Computed values

Calculations on CaEuFeNbO6 (space group F-43m) with DFT-HSE06 yield a calculated electronic band gap of 0.60 eV.